Calculated properties

[transition-state theory with Eckart tunneling on PW6B95-D3(BJ)//ωB97X-D3(BJ)] gas-phase abstraction reaction of AlCl3 with SiCl3 to give AlCl2 and SiCl4: log10 rate constant (cm3 molecule-1 s-1, 100 °C, high-P limit) = -19.5, log10 rate constant (cm3 molecule-1 s-1, 200 °C, high-P limit) = -18.6, log10 rate constant (cm3 molecule-1 s-1, 300 °C, high-P limit) = -17.9, log10 rate constant (cm3 molecule-1 s-1, 400 °C, high-P limit) = -17.5
[DFT (r2SCAN)] Pca2₁ HfO2 with 3.12% Mg on cation sites, compensated by vacancies on 1.56% of O sites, (001) thin film under -3% epitaxial strain, equal biaxial, one Hf31MgO63 SQS supercell, single-domain, Cartesian 1 along the longest lattice vector of the polar cell, 3 along +P with fluorite as the zero of polarization (remark: not checked against measurements): C11 = 476 GPa, C22 = 414 GPa, C33 = 449 GPa, C23 = 166 GPa, C13 = 148 GPa, C12 = 217 GPa
[HSE06 on r²SCAN geometries] amorphous oxide with a metal composition of In:Ga:Zn = 2:1:2, O atom (bonded to 3 In and 1 Zn; 2.54 Å from the defect) at interstitial H (charge -1; as H on metal; nearest metals Zn at 1.8 Å, In at 1.9 Å, Zn at 2.4 Å, In at 3.3 Å and Zn at 3.4 Å) (remark: such values missed their lab check; a learned potential made the glass; usually not the lowest form at this charge): ¹⁷O quadrupolar coupling constant C_Q = -4.21 MHz
[ωB97M-V//ωB97X-D3(BJ)] gas-phase dissociative ionization e⁻ + HiPr-amd → (CH3)2CHNC(CH3)NH + iPr⁺ + 2 e⁻, parent molecule: N,N'-diisopropylacetamidine: thermochemical threshold E_th(0 K) = 10.64 eV
[r²SCAN+rVV10] Sb-doped antipolar orthorhombic Pbca ZrO2 with 18.8% Sb on the cation sites and 4.69% charge-compensating O vacancies on the O sites, relaxed lattice parameters and positions (zero stress), one Zr26Sb6O61 SQS, no configurational averaging (remark: a more distorted form of the stress-free antipolar phase is lower): Sb effective coordination number = 4.3, mean bond length around Sb = 2.129 angstrom, Zr effective coordination number = 6.6, mean bond length around Zr = 2.146 angstrom, O effective coordination number = 3.3, mean bond length around O = 2.143 angstrom
[HSE06-D3(BJ)//r²SCAN+rVV10] OH-terminated amorphous SiO2 (4.1 OH nm⁻²), reaction MoF6 → MoF5* + F* at a full inhibitor layer of ethanol (bound by EtOH + OH* → C2H5O* + H2O; 3.4 per nm²), less one molecule per cell,, simulation cell cross-section 1.45 nm² (remark: not checked against measurements; one patch of a glass that a learned potential made; the slab has a lower form): transition-state energy referenced to the reactants at infinite separation = 0.64 eV, activation barrier from the adsorbed state = 1.01 eV
[transition-state theory on rev-vdW-DF2//r²SCAN+rVV10] clean molybdenum (110) surface, MoOCl4 adsorbed on a full inhibitor layer of trimethoxy(propyl)silane (bound by Si(nPr)(OMe)3 → SiC5H13O2* + CH2O* + ½ H2; 2.0 per nm²), surface cell area 1.54 nm², p = 10 Pa (remark: not checked against measurements; with estimated vibrations): lg θ_eq for molecular adsorption at 400 °C, with no reactions considered = 0.0
[DFT (r2SCAN)] Pca2₁ ZrO2 with 6.25% Ge on the cation sites, (001) thin film under -1% epitaxial strain, equal biaxial, one Zr30Ge2O64 SQS supercell, single-domain, Cartesian 1 along the longest lattice vector of the polar cell, 3 along +P with fluorite as the zero of polarization (remark: not checked against measurements): substrate-clamped piezoelectric constant d33,f in the out-of-plane direction = -3.71 pm/V